Calculated properties

chalcopyrite AgInS2 (I-42d), electrons / PBEsol on HSE06 bands / conductivity mass at 300 K (a): 0.18 m_e / conductivity mass at 300 K (c): 0.17 m_e